Simulation summary

Calculations on InGaAlN3 (#8) with PBE yield a shortest In–neighbor distance in the first coordination shell of 2.112 Å and a maximum distance from In to its first-shell neighbors of 2.175 Å.
Calculations on In2Al8P5Sb5 (#8) with r²SCAN yield a shortest In–neighbor distance in the first coordination shell of 2.565 Å and a maximum distance from In to its first-shell neighbors of 2.793 Å.
Calculations on InGaO3 (#8) with PBEsol yield a shortest In–neighbor distance in the first coordination shell of 2.002 Å and a maximum distance from In to its first-shell neighbors of 2.207 Å.
With PBEsol, we obtain for Cd2InVO6 (#12) a shortest In–neighbor distance in the first coordination shell of 2.137 Å and a maximum distance from In to its first-shell neighbors of 2.200 Å.
With PBE, we obtain for thortveitite-type indium disilicate a shortest In–neighbor distance in the first coordination shell of 2.148 Å and a maximum distance from In to its first-shell neighbors of 2.282 Å.